Computed values

Task: estimate the rev-vdW-DF2 result for the reaction IrCl* → Ir* + Cl* on Al/Ir-terminated IrAl(110) precovered with 3.9 I per nm² (surface cell area 1.02 nm²).
Answer: iridium-chlorine distance in the activated complex (bond being broken) 2.91 angstrom, transition-state imaginary-mode wavenumber with immobile slab atoms, sign dropped 85 cm^-1, net charge on the adsorbate at the saddle point (Bader partitioning) -1.49 e and zero-point vibrational energy correction to the forward reaction barrier -0.02 eV

Task: estimate the HSE06 on r²SCAN geometries result for an O atom (bonded to 3 Zn; 2.91 Å from the defect) at an O vacancy holding one H (charge -1; as H on metal; the missing O was bonded to 4 Zn; nearest metals Zn at 1.6 Å, Zn at 1.8 Å, Zn at 1.8 Å, Zn at 2.5 Å and Zn at 3.4 Å) in amorphous Ga-Zn mixed oxide with a molar Ga-to-Zn ratio of 1:5 (remark: such values missed their lab check; a learned potential made the glass; metals trap two of the electrons, and in HSE06 such forms are almost never as stable as charge +1).
Answer: nuclear quadrupole coupling constant C_Q of ¹⁷O 4.88 MHz

Q: What does r²SCAN+rVV10 give for a surface O atom (bonded to Si, and to Fe of the adsorbate; 0.3 Å below the adsorbate-free surface's top heavy atom) beside the adsorbed product of the step O-Fe(C5H5)* + H2O → O-Fe(OH)* + CpH (earlier: FeCp2 binds at O-H and loses Cp as CpH) on α-cristobalite SiO2(101) with 4.9 single silanols per nm² (coverage 0.61 per nm²) (remark: the product may have lower forms)?
A: The d(O–Si) is 1.59 angstrom and the substrate–adsorbate bond distance d(O–Fe) is 1.83 angstrom.

Task: estimate the DFT-PBEsol result for interphase-boundary diffusion of Cl along coincidence-matched Rh(111)/Al-terminated α-Al2O3(0001) (3:1 supercell match, relative rotation 30°, with the strain (-2.2% and -2.2%) applied to Al2O3) (remark: the same calculation in r2SCAN missed its lab check; an idealized interface; the cell's two interfaces act on each other across the thin layer).
Answer: segregation energy from the Rh lattice interior, most stable bulk site as reference (negative = stable segregation) -1.99 eV

Q: What does harmonic transition-state theory on RPBE//rev-vdW-DF2 give for HCOOH* → COOH* + H* on Mo(110) precovered with 4.5 N(CH3)2/nm² (surface cell area 1.12 nm²) (remark: the layer rearranges into a higher form than its reference, and a lower one may exist; any barrier to entering the layer is left out)?
A: The log10 of the reactive sticking probability at 300 °C, assuming no blocking by the layer is -9.8.

Task: estimate the LAK on r²SCAN geometries result for a Zn atom (bonded to 4 O at 1.88 to 2.19 Å) in amorphous In-Zn mixed oxide with a molar In-to-Zn ratio of 1:3 (defect-free, melt-quenched sample 6) (remark: such values missed their lab check; a learned potential made the glass).
Answer: ⁶⁷Zn NQCC (C_Q) 31.3 MHz

Q: What does transition-state theory on HSE06-D3(BJ)//r²SCAN+rVV10 with a ωB97M-V cluster correction give for the reaction SiH2CH3* + H* → SiH2* + CH4(g) (elimination from an adsorbed fragment; the group's CH3 leaves with the other site's H) at neighbouring atoms of two dimers in one row (Ge-SiH2CH3 and Ge-H) on otherwise H-passivated Ge(001)-2×1 surface (2.56 nm² surface cell) (remark: not checked against measurements; a lower path may exist; a spin crossing wasn't calculated; a state with two lone dangling bonds may have a lower, spin-polarized form)?
A: The log10(k/s⁻¹) at 300 °C is -10.9, the log10(k/s⁻¹) at 400 °C is -7.4 and the log10(k/s⁻¹) at 500 °C is -4.9.

Task: estimate the hybrid DFT (HSE06) result for an Ag-for-Al substitution (Ag_Al) in ordered AlSb0.75As0.25 in P-43m (chemically ordered alloy).
Answer: emission FWHM at room temperature for electron capture in charge state -1 0.21 eV

Task: estimate the HSE06 on r²SCAN geometries result for a Ga atom (bonded to 4 O and 1 H; to 5 O without the defect; 1.79 Å from the defect) at an O vacancy holding one H (charge -1; as H on metal; the missing O was bonded to 1 In and 3 Ga; nearest metals Ga at 1.4 Å, Ga at 2.0 Å, Ga at 2.3 Å, In at 3.1 Å and Ga at 3.3 Å) in amorphous In-Ga mixed oxide with a molar In-to-Ga ratio of 1:2 (remark: such values missed their lab check; a learned potential made the glass; metals trap two of the electrons, and in HSE06 such forms are almost never as stable as charge +1).
Answer: gallium-71 quadrupolar coupling C_Q -13.5 MHz

Task: estimate the rev-vdW-DF2 result for Pt(CO) adsorbed on Si-terminated PtSi(011) (axes b < a < c) precovered with 15.8 Si per nm² (1.58 nm² cell) (remark: the surface itself rearranges; the search may have missed a lower arrangement of the layer).
Answer: net Bader charge of the adsorbate -0.99 e, adsorption-induced work function change 0.27 eV and maximum harmonic vibrational wavenumber of the adsorbate 2004 cm^-1

Task: estimate the r²SCAN ΔSCF on r²SCAN+rVV10 geometries result for a surface O atom (bonded to Ti, and to Al of the adsorbate; accepting an H bond from O; 0.1 Å below the adsorbate-free surface's top heavy atom) beside the adsorbed product of the step O-H* + AlMe3 → O-AlMe2* + CH4 on hydroxylated anatase TiO2(001), with 4.7 terminal OH per nm² (coverage 0.78 per nm²) (remark: its lab check passed, but had no case like this; the real surface's full reconstruction is left out; the product may have lower forms).
Answer: O 1s binding energy (referenced to the vacuum level of the adsorbate-free surface, calibrated to one measured line) 535.60 eV, O 1s CLS relative to the substrate component -0.05 eV, initial-state part of BE(O 1s) − BE(substrate O 1s) -0.64 eV and relaxation contribution to the O 1s chemical shift with respect to the substrate peak 0.59 eV

Task: estimate the r²SCAN+rVV10//rev-vdW-DF2 result for Ru(CO)5 on O-precovered Ru(0001) (5.0 O/nm²) (surface cell area 1.59 nm²) (remark: the same calculation in rev-vdW-DF2 missed its lab check on clean surfaces; a ligand is bound by another atom than usual; an adsorbed state may be short-lived; it may split as it lands).
Answer: shift in adsorption energy vs. the clean surface (positive if weaker) 0.94 eV